- protonolysis reaction TiBr₄ + CH₃C(O)OH → Ti(CH₃C(O)O)Br₃ + HBr in the gas phase: ωB97X-D3(BJ) activation entropy at 298 K and 1 bar (from separated reactants, singlet path) -153.3 J/(mol K), zero-point contribution to the activation enthalpy (from separated reactants, singlet path) -9.5 kJ/mol
- reaction Ni(tmeda)Cl2* → Ni(tmeda)Cl* + Cl* on Ni/Si-terminated NiSi(111) precovered with 2.6 H per nm², 1.54 nm² cell, tmeda: tetramethylethylenediamine: RPBE//rev-vdW-DF2 (remark: may be bound too weakly, as this method favours another spin; it binds differently on the clean surface) energy of the transition state less that on the clean surface, both relative to the gas 0.53 eV
- isolated neutral Os–Hg atom pair, lowest state found, E(AB) − E(A) − E(B): scalar-relativistic ωB97M-V (remark: not checked against measurements; lacks spin-orbit coupling, which matters here) interaction energy (2 Å apart) 4.880 eV, interaction energy (2.2 Å apart) 1.872 eV, interaction energy (2.4 Å apart) 0.534 eV, interaction energy (2.6 Å apart) 0.059 eV
- Si-Si scission by OH⁻(aq) (Si model cluster: SiF₃-SiH₂OH), 3 additional explicit water molecules, 1 M etchant, associative mechanism: PBE0-D3(BJ)/SMD//B3LYP-D4 (remark: this method missed its lab check) Gibbs energy of the product complex relative to the separated reactants (25 °C) -173.9 kJ/mol
- gas-phase ion-pair formation e⁻ + PdCl2(cod) → PdCl(cod)⁺ + Cl⁻ + e⁻, cod: 1,5-cyclooctadiene: B2GP-PLYP-D3(BJ)//ωB97X-D3(BJ) (remark: not checked against measurements) thermochemical threshold energy at 0 K 6.40 eV
- wurtzite AlN (P63mc), C on N's site next to Zn on Al's site, charge -1, spin 1/2, about C3v symmetry, nucleus: Al with 4 N at 1.85 to 1.90 Å, 3.74 Å from the atom with the most spin, mean of 6 alike: HSE06 hybrid DFT (remark: the isotropic part lacks core polarization) principal ²⁷Al hyperfine value (smallest in size) -0.56 MHz, principal ²⁷Al hyperfine value (middle in size) -1.47 MHz, principal ²⁷Al hyperfine value (largest in size) -1.59 MHz
- cristobalite-like germanium(IV) selenide (I-42d), Ba substitutional on Ge (Ba_Ge): r2SCAN+rVV10 with HSE06 band edges (remark: a charge may not be stable) transition level above valence band (+2/+1) 0.51 eV, transition level below conduction band (+2/+1) 1.86 eV, transition level above valence band (+1/0) 0.71 eV, transition level below conduction band (+1/0) 1.66 eV
- O vacancy plus N close to the interface between orthorhombic-phase HfO₂(100) and amorphous SiO₂, d = 0.3 Å from interface 1, in the o-HfO₂ region: HSE06 hybrid DFT (remark: one site in one model; the defect moves or rebonds away from this site; this method missed its lab check) isotropic N-14 hyperfine coupling of the atom with the most spin (charge state +4) 31.8 MHz
- corundum (aluminum(III) oxide), Cl–C complex (Cl_O–C_Al), charge +1, spin 1/2, about C1 symmetry, nucleus: O with 1 C at 1.41 Å and 3 Al at 1.90 to 2.17 Å, 1.41 Å from the atom with the most spin: HSE06 hybrid DFT net p spin on the atom (in its PAW sphere) 0.035 electrons
- α-cristobalite SiO2(101) with 4.9 single silanols per nm², band of the O-H stretch of hydrogen-bonded OH bonded to Si (the higher in wavenumber of 2 such; one mode per cell) at the reacting site after the step O-SiMe3* + SiH(NMe2)3 → O-SiH(NMe2)2* + SiMe3(NMe2) (earlier: SiMe3(NMe2) binds at O-H and loses NMe2 as HNMe2), 1.6 nm² cell: r2SCAN+rVV10 (remark: such values missed their lab check in r2SCAN+rVV10; the product may have lower forms; rough for a hydrogen-bonded group) anharmonic wavenumber (Morse estimate) 3331 cm-1
- wurtzite gallium mononitride, Mn–F complex (Mn_Ga–F_N), charge -1, spin 5/2, about C1 symmetry, nucleus: Ga with 4 N at 1.91 to 1.97 Å, 3.15 Å from the atom with the most spin: HSE06 hybrid DFT quadrupole coupling eQVzz/h of ⁶⁹Ga -10.5 MHz, field-gradient asymmetry η 0.70, net spin on the atom (in its Voronoi cell) 0.010 electrons, net s spin on the atom (in its PAW sphere) 0.002 electrons, net p spin on the atom (in its PAW sphere) 0.003 electrons, net d spin on the atom (in its PAW sphere) 0.003 electrons
- gaseous Co(SiHCl2)Cl: ωB97M-V//ωB97X-D3(BJ) (remark: a ground state's spin is unsure) ground-state spin multiplicity 4
- a free-standing (101) film of 5 cation layers cut from tetragonal (P42/nmc) HfO2, indexed on a 3.6 × 3.6 × 5.2 Å cell, with 1 HCl taken up on each face per 45 Å² cell: r2SCAN+rVV10 (remark: not checked against measurements; the bare film is only metastable; sensitive to the arrangement of H) change in ionisation energy from the bare film (from the bulk band edge, mean of both faces) 0.45 eV
- rutile-structured TiO₂ with Zn-for-Ti and F-for-O substitutions (1 and 2, respectively, per 16-f.u. supercell), minimum-energy configuration among those sampled, fully optimized, C2/m symmetry, axes as in undistorted rutile, ordered a ≤ b: DFT-LDA (remark: the same calculation in PBEsol on the r2SCAN+rVV10 structure missed its lab check) optical permittivity along a 6.82, optical permittivity along b 6.82, optical permittivity along c 8.18
- dissociation of adsorbed WOCl₄ into WCl₄* and O* on Si-terminated WSi₂(112) (tetragonal phase) bearing 4.8 CH₃ per nm², cell cross-section 1.24 nm^2: rev-vdW-DF2 (remark: this method missed its lab check on clean surfaces' barriers; the clean surface was searched harder than the layer; it binds differently on the clean surface) energy of the transition state less that on the clean surface, both relative to the gas 1.93 eV
- surface formed by adsorbing HCl on bare Cu₂O(111) at an areal density of 14.5 nm⁻², 1.24 nm^2 surface supercell: r2SCAN+rVV10 (remark: a rebuilt layer, which a real surface needn't reach; from a provisional projection) mean Cl-Cu ICOHP (added Cl bonded to 2 Cu) -1.81 eV, mean Cl-Cu bond order ICOBI (added Cl bonded to 2 Cu) 0.27